First-principles data

Formula; Symmetry; Case; Method; Result
α-Ga2O3; -; substitutional Mg on the Ga site (MgGa), in the q = -1 charge state; PBEsol; "smallest eigenvalue of the on-site force-constant matrix of Mg 10.7 eV/Å²; middle eigenvalue of the on-site force-constant matrix of Mg 13.3 eV/Å²; Mg self-force constant along the stiffest principal axis 13.3 eV/Å²"
zinc-blende GeSi; F-43m; Mg interstitial (Mg_i), ordered cell, defect charge +2; HSE06; isotropic on-site force constant of Mg 7.4 eV/Å²